Computed values

PET-OMAD-S+D3(BJ) (machine-learned potential) gives tetragonal ordered Si0.25Ge0.75O2 (P-4, tetragonal) a ΔH_mix relative to SiO2 (I-42d) and GeO2 (I-42d) of 7.921 meV/atom.